Computed values

Within LDA, graphite (C) (space group P6₃/mmc) is found to have a total energy with respect to the R-3m structure (form 1) of 2.40 meV/atom.